First-principles data

Compound & Case & Method & Average Pt–O bond length [Å] & Shortest intermolecular H···H distance [Å] & Shortest non-bonded O...H distance between molecules [Å] & Shortest non-bonded C...H distance between molecules [Å] & Shortest non-bonded Pt...C distance between molecules [Å] \\
\hline
solid Pt(C8H11O2)2 (C8H11O2 has SMILES CC(=O)C1=C([O-])CCCC1) & molecular crystal, space group Pbca, 4 formula units per primitive cell, hypothetical packing copied from the Pd analogue & rev-vdW-DF2 & 1.987 & 1.98 & 2.49 & 2.94 & 3.73 \\